First-principles data

- RbSnGaF6 in P1: DFT (PBEsol) mass per unit volume 4.318 g/cm³, cell parameter along the b axis 5.632 Å, cell parameter along the c axis 5.661 Å
- CdSnS3 in R-3: r2SCAN+SOC electron effective mass 0.11 m_0